Zr₂GeO₆ in C2/c was studied in r2SCAN meta-GGA, where its density ρ equals 5.99 g cm⁻³, its energy relative to competing phases equals 4 meV per atom and its E_coh equals 6.70 eV/atom.
Within r2SCAN+D4, Nb₂VSe₈S in P2₁/m is found to have a density ρ of 5.86 g cm⁻³, an energy relative to competing phases of 40 meV per atom and a density of states at the Fermi level of 0.17 per eV per atom.
MoSe₃ in P1 was studied in r2SCAN+rVV10, where its density ρ equals 6.11 g cm⁻³, its energy relative to competing phases equals 24 meV per atom and its E_coh equals 4.07 eV/atom.
GaSnTaO₆ in P2₁/c was studied in r2SCAN+rVV10, where its density ρ equals 7.82 g cm⁻³ and its E_coh equals 5.99 eV/atom.
Within r2SCAN meta-GGA, Cu₄MoO₅ in Cm (NM calculation) is found to have a density ρ of 5.38 g cm⁻³ and an E_coh of 4.65 eV/atom.
Within r2SCAN meta-GGA, Cs₃Na₂Tl₄Sn₂ in Immm is found to have a density ρ of 6.08 g cm⁻³ and an E_coh of 2.00 eV/atom.
Fe2SeS2 in P-1 was studied in r2SCAN+rVV10, where its density ρ equals 4.99 g cm⁻³, its energy relative to competing phases equals 43 meV per atom, its E_coh equals 4.20 eV/atom and its density of states at the Fermi level equals 0.17 per eV per atom.
Cr2Si in Pmmn was studied in r2SCAN meta-GGA, where its density ρ equals 5.93 g cm⁻³, its E_coh equals 3.98 eV/atom and its density of states at the Fermi level equals 0.491 per eV per atom.
Ca₃NbO₅ in P2₁/c (NM calculation) was studied in r2SCAN meta-GGA, where its density ρ equals 4.15 g cm⁻³ and its E_coh equals 6.09 eV/atom.
TiMn₂ in R3̄m was studied in r2SCAN meta-GGA, where its density ρ equals 6.32 g cm⁻³, its energy relative to competing phases equals 30 meV per atom, its E_coh equals 3.82 eV/atom and its density of states at the Fermi level equals 0.64 per eV per atom.
Zn₃GaN₃ in R3m was studied in r2SCAN meta-GGA, where its density ρ equals 6.30 g cm⁻³, its energy relative to competing phases equals 47 meV per atom and its E_coh equals 3.25 eV/atom.
HfNbMn₃Fe in P6₃mc was studied in r2SCAN meta-GGA, where its density ρ equals 9.50 g cm⁻³, its energy relative to competing phases equals 56 meV per atom, its E_coh equals 4.61 eV/atom and its density of states at the Fermi level equals 0.91 per eV per atom.